DFT results

When H-exposed Si(001) with incorporated Al at Δμ_H = −0.12 eV is calculated with LDA, the surface energy is 0.373 J/m², the clearing potential is -1.05 eV, the mean surface stress is 0.441 N/m and the distance to a phase boundary is 0.085 eV.